DFT results

formula & symmetry & case & method & remark & result \\
\hline
rhombohedral Cu$_3$GeTa$_3$O$_{11}$ & R-3c & temperature: 300 & r2SCAN+U & - & maximum directional κ$_L$ at 300 K from the r2SCAN+U phonon Boltzmann transport equation 2.30 W/m·K; orientation-averaged κ$_{ph}$ at 300 K with all elements monoisotopic (Boltzmann transport, r2SCAN with a Hubbard U correction) 2.19 W/m·K; r2SCAN+U BTE 4ph share of heat-carrying phonon scattering at T = 300 K 23.0 %; phonon mean free path at 50% cumulative lattice thermal conductivity at 300 K (BTE, r2SCAN+U) 4.4 nm; a-axis lattice thermal conductivity κ$_{lat}$ at 300 K (r2SCAN+U, phonon BTE) 2.12 W/m·K; r2SCAN+U phonon thermal conductivity in the b direction at 300 K from the Boltzmann transport equation 2.12 W/m·K \\
tetragonal Zn$_3$GeP$_2$Se$_2$ & P-4m2 & - & hybrid DFT (HSE06) & - & calculated energy band gap 1.4 eV \\
trigonal Ti$_3$Mo$_4$C$_7$ & P3m1 & spin-orbit: if heavy & phonons alone in r2SCAN, at 300 K & - & ρ$_{ph}$(300 K) 27.84 micro-ohm cm; electronic mean free path ℓ at T = 300 K from r²SCAN, with any spin–orbit coupling correction included 13.3 nm \\
trigonal LiPo$_4$Te$_3$ & P3$_1$21 & - & r2SCAN+rVV10 & - & average volume per atom 33 Å^3/atom \\
orthorhombic MoSi$_2$ & Fddd & (311)-oriented surface & DFT (r2SCAN) & - & E$_{surf}$ 1.8 J/m² \\
Sb4Si3O12 & C2 & - & DFT (r2SCAN) & - & net spin moment 0.0 μB/atom \\
orthorhombic Sc$_2$Pt$_3$Si$_2$ & Pbam & - & anisotropic Eliashberg theory in r2SCAN & - & anisotropic Eliashberg T$_c$ (r2SCAN) 0.0 K \\
orthorhombic K$_2$NaAgAl$_4$S$_8$ & P2$_1$2$_1$2$_1$ & (010)-oriented surface & r2SCAN+rVV10 & perhaps lowered by a distortion & E$_{surf}$ 0.7 J/m² \\
hexagonal MnCoSi & - & (0001)-oriented surface & DFT (r2SCAN) & - & E$_{surf}$ 1.5 J/m² \\
Cu2ZnSiS4 & Pc & - & DFT (r2SCAN) & - & lattice contribution to the thermal conductivity along a at 300 K (Boltzmann transport, r2SCAN functional) 6.72 W/m·K; b-axis κ$_l$ at T = 300 K obtained by solving the BTE with the r²SCAN functional 5.69 W/m·K; phonon thermal conductivity along the c axis at 300 K from r2SCAN Boltzmann transport calculations 6.21 W/m·K; cutoff MFP giving half of the total lattice thermal conductivity at 300 K by the BTE with the r2SCAN meta-GGA 181.7 nm; direction-averaged phonon thermal conductivity of the isotopically pure crystal at 300 K from the Boltzmann transport equation with r2SCAN 6.12 W/m·K; four-phonon contribution to the total scattering rate of heat-carrying phonons at 300 K (BTE, r2SCAN) 12.0 % \\
cubic RhAsSe & P2$_1$3 & temperature: 600, bands: hse06, carriers: electrons, doping: 19 & strained cells' levels (r2SCAN, without spin-orbit coupling) & - & deformation potential Ξ of the conduction band 4.1 eV \\
Cu5Zn4Al & R-3m & - & DFT (r2SCAN) & - & electrical resistivity of a square nanowire 8 nm wide at 300 K (r2SCAN) 12.4 micro-ohm cm \\
tetragonal Zr$_3$Zn & P4/mmm & - & DFT-PBEsol & - & shear modulus G 39 GPa; Young's modulus (Y) 104 GPa \\
orthorhombic Sc$_3$SbTe$_2$ & Immm & (103)-oriented surface & r2SCAN+rVV10 & - & E$_{surf}$ 0.6 J/m² \\
tetragonal Pd$_4$ZnAl$_3$ & P4/mmm & - & DFT (r2SCAN) & - & average volume per atom 14 Å^3/atom \\
corundum-type Ir$_2$O$_3$ & - & - & DFT (r2SCAN) & - & formation enthalpy -0.5 eV per atom \\